orthorhombic MgSe₂ (Pnnm, no. 58), neutral Mg vacancy defect, calculated in a cell of 24 atoms
functional: DFT-PBEsol
remark: doubtful: the moment doesn't fit the electron count, so bands are partly filled on this k-mesh
net spin moment of the cell: 0.546 μB
largest spin moment on one atom: 0.053 μB

monoclinic HfTiMoSi₆ (P2, no. 3)
functional: vdW-DF2
density of states within about 0.4 eV of the Fermi level: 0.295 states/eV per atom

orthorhombic Ti₂Rh(001) surface (Cmcm, no. 63), 8.7 Å thin film
functional: DFT-HSE06
remark: doubtful: it includes the strain energy of another functional's geometry
surface energy: 2.09 J/m²

orthorhombic CuSn₂(001) surface (Pnma, no. 62), 5.9 Å thin film
functional: PET-MAD-S 1.6 (machine-learned potential)
surface energy: 0.30 J/m²

tetragonal SrAu₂Zn₂ (I4/mmm, no. 139), Cd substituting for Zn, with 25% cadmium
functional: DFT-PBEsol
density of states within about 0.4 eV of the Fermi level: 0.409 states/eV per atom

orthorhombic CuInSbS₄ (Imma, no. 74)
functional: r²SCAN+D3(BJ)
density of states within about 0.4 eV of the Fermi level: 0.274 states/eV per atom

tetragonal LaRuIrB₂ (I4̄m2, no. 119)
functional: DFT (LDA)
density of states within about 0.2 eV of the Fermi level: 0.267 states/eV per atom

monoclinic CrIrNi(010) surface (P2₁/m, no. 11), 10.4 Å thin film
functional: DFT-PBEsol
computed band gap: 0.00 eV

tetragonal Ca₅Bi₂O₂ (P4/mmm, no. 123)
functional: SevenNet-0 (machine-learned potential)
elastic constant C44: 24.68 GPa
highest zone-centre vibration of the computed cell: 364.4 cm⁻¹
Poisson's ratio (Hill average): 0.293
longitudinal speed of sound in a polycrystal: 4.061 km/s
transverse speed of sound in a polycrystal: 2.198 km/s
elastic Debye temperature: 250.3 K

monoclinic LaBiO₂Se(010) surface (P2₁/m, no. 11), 8.1 Å thin film
functional: PBEsol+D3
remark: doubtful: it includes the strain energy of another functional's geometry
surface energy: 0.90 J/m²

tetragonal YPd₅Al (P4/mmm, no. 123), Ag substituting for Pd (12-fold site), substitution level 1/20
functional: r²SCAN+rVV10
substitution energy: 0.48 eV

monoclinic Pd₄CuSn(100) surface (C2/m, no. 12), 9.0 Å thin film
functional: r²SCAN+SOC
remark: doubtful: it includes the strain energy of another functional's geometry
surface energy: 1.27 J/m²

tetragonal V₅W₄Ru (P4/mmm, no. 123)
functional: DFT-PBEsol
bulk modulus: 269 GPa

orthorhombic barium chromate (Cmcm, no. 63)
functional: DFT-HSE06
computed band gap: 4.15 eV
observed: BaCrO4 (Pnma): band gap = 2.63 eV

tetragonal ScTi₂PtN (I4/mcm, no. 140), neutral Pt vacancy defect, calculated in a cell of 30 atoms
functional: r²SCAN+SOC
density of states within about 0.4 eV of the Fermi level: 0.549 states/eV per atom

orthorhombic BaPdNiO₄ (Imma, no. 74), La substituting for Ba, substitution level 1/4
functional: PBEsol+DMFT
largest lasting moment of a d shell in the paramagnet: 1.868 μB
largest instantaneous moment of a d shell: 1.909 μB